Computed values

B1 MgO with 5 substitutional Be on the Mg sublattice per 16-formula-unit supercell, zero-stress geometry in P1, lowest-energy atomic arrangement found, axes chosen so that apc ≤ bpc ≤ cpc by GGA-PBEsol (remark: not checked against measurements; the rock-salt cell is probably only metastable; includes local shifts around the defects) -> average polar displacement of Mg along a 0.044 angstrom, average polar displacement of Mg along b 0.050 angstrom, average polar displacement of Mg along c 0.087 angstrom, P_ion (formal charges) 66.9 μC/cm²
the gas-phase dissociation GeCp2⁻ (rearranged) → GeCp + Cp⁻ by ωB97M-V//ωB97X-D3(BJ) (remark: not checked against measurements) -> dissociation energy at 0 K 1.11 eV
activated complex through which Si₂H₆ oxidatively adds to Mo(CO)₅ in the gas phase to yield Mo(SiH₃)₂(CO)₅, on the S = 0 spin surface by ωB97X-V -> breaking Si–Si bond length 2.40 angstrom, MBO of the breaking Si–Si bond 0.86, Mo-Si distance (shorter forming bond) 3.18 Å, Mo-Si Mayer bond order (shorter forming bond) 0.16, Mo-Si distance (longer forming bond) 3.22 Å, Mo-Si Mayer bond order (longer forming bond) 0.15
clean bixbyite In₂O₃(111), reaction In* + BF3(g) → [1 B in In's place]* + InF3(g) at a top In atom (originally bonded to 5 O), periodic surface cell, 1.78 nm² in area by r2SCAN+rVV10 (remark: not checked against measurements) -> reaction energy ΔE of the surface conversion 3.83 eV
interstitial H in the subsurface of Al-terminated Al₃Ta(110), H areal density 1.4 nm⁻², energetically preferred site in the top 2.15 Å of the solid by rev-vdW-DF2 -> H vibrational frequency (lowest of three modes, frozen lattice) 704 cm^-1, frequency ν of the second stiffest of the three localized H modes with the host held fixed 725 cm^-1, highest of the three H normal-mode frequencies in a rigid host 1608 cm^-1
MgO, Al substitutional on Mg, charge +1, atom: O with 1 Al at 1.97 Å and 5 Mg at 2.11 to 2.26 Å, 2.0 Å from the defect by HSE06 ΔSCF on r2SCAN geometries (remark: such values missed their lab check) -> change in oxygen 1s binding energy from its perfect-crystal value 0.76 eV
neutral Al atom interacting with a neutral Os atom in vacuum, lowest-energy electronic solution found, head-on encounter, energy as ECM by scalar-relativistic PBE0 (remark: not checked against measurements; lacks spin-orbit coupling, which matters here) -> distance of closest approach at 1 eV 1.759 angstrom, distance of closest approach at 3 eV 1.681 angstrom, distance of closest approach at 10 eV 1.515 angstrom, distance of closest approach at 30 eV 1.291 angstrom, distance of closest approach at 100 eV 1.023 angstrom
formation of MoO₂(NH₂)* and Br* from MoO₂(NH₂)Br* on the Mo/N-terminated β-Mo₂N(001) slab by optB88-vdW//rev-vdW-DF2 (remark: the same calculation in rev-vdW-DF2 missed its lab check) -> activation energy (Ea) relative to the adsorbed reactant state 0.24 eV
low-density a-InGaZnO₄ (ρ = 5.53 g/cm³), O atom (bonded to 1 In and 2 Ga; 3.08 Å from the defect) at interstitial H (charge -1; as H on metal; nearest metals Zn at 1.7 Å, In at 1.9 Å, Zn at 3.0 Å, Ga at 3.3 Å and Ga at 3.5 Å) by LAK on r2SCAN geometries (remark: such values missed their lab check; a learned potential made the glass; usually not the lowest form at this charge) -> C_Q (e²qQ/h) of ¹⁷O -4.44 MHz
Y-doped m-ZrO₂ (P21/c), 6.25 cat% Y, with 1.56% compensating O vacancies, +3% biaxial strain relative to the polar phase's (001) plane, lowest-energy orientation for this phase, one Zr₃₀Y₂O₆₃ SQS cell by r2SCAN+rVV10 -> V per cation 36.06 Å^3, σin-plane, mean (+ tensile, − compressive) 3.7 GPa
gas-phase electron-impact dissociative ionization SF₂ + e⁻ → F⁺ + SF + 2e⁻ by PBE0-D3(BJ)//ωB97X-D3(BJ) (remark: not checked against measurements) -> minimum energy thermochemically required for the reaction at 0 K 21.17 eV
gaseous TiFCl2⁺, singlet, cation of: dichlorofluorotitanium by ωB97X-D3(BJ) -> ω_1 (harmonic, 6 modes in ascending order) 114 cm^-1, ω_2 (harmonic, 6 modes in ascending order) 143 cm^-1, ω_3 (harmonic, 6 modes in ascending order) 181 cm^-1, ω_4 (harmonic, 6 modes in ascending order) 524 cm^-1, ω_5 (harmonic, 6 modes in ascending order) 604 cm^-1, ω_6 (harmonic, 6 modes in ascending order) 866 cm^-1